Computed values

Compound, Symmetry, Functional, Result
Ba₂La₂NiTe₂O₁₂, R3̄, r2SCAN+U, pressure derivative of the band gap 26.4 meV/GPa; theoretical volume deformation potential of the band gap aV -2.82 eV; theoretical change in the smallest direct energy gap per unit volumetric strain -2.82 eV; logarithmic volume derivative of the magnetic moment 0.02; bulk modulus (K) 107 GPa
BaCu₂Si₃, Cmcm, DFT-r2SCAN, wavelength of the dip in reflectivity 440 nm; R_min at the reflectivity dip 46 %
Heusler ScPd₂Sn, -, DFT-r2SCAN, Drude plasma energy ħΩ_p 4.54 eV; RMS Fermi velocity 5.67 ×10⁵ m/s; product of resistivity and mean free path 13.9 ×10⁻¹⁶ Ω m²
SrCaZnSn, F4̄3m, DFT-r2SCAN, B/G ratio 1.29; vl 4.00 km/s; transverse speed of sound 2.47 km/s; average acoustic velocity 2.73 km/s; θD 264 K; minimum lattice contribution to the thermal conductivity 0.53 W/(m K)
LiTlPdO₄, Imma, r2SCAN shifted to the HSE06 gap, refractive index along the a axis at 589 nm 2.60; real part of the refractive index for E ∥ b at 589 nm 2.42; refractive index nc at 589 nm 2.45
α-PtI₄, -, DFT-HSE06, theoretical minimum vertical gap between the valence and conduction bands 1.37 eV; theoretical SOC-corrected band gap 1.10 eV; theoretical minimum direct band gap with spin-orbit coupling 1.10 eV
Tl₂TaSCl₅, I4mm, r2SCAN+rVV10 shifted to the HSE06 gap, absorption threshold for vertical transitions at α = 1 μm⁻¹ 3.63 eV; theoretical excess of the optical onset over the energy gap 0.72 eV; absorption threshold for vertical transitions at α = 10 μm⁻¹ 3.82 eV; 589 nm absorption coefficient due to k-conserving transitions 0.00 per μm; ideal solar cell efficiency for a 0.5 μm thick absorber with direct absorption only 0.7 %
MnRhAs, P4/nmm, DFT-r2SCAN, shortest Rh–As bond length 2.38 Å; shortest Mn–As bond length 2.49 Å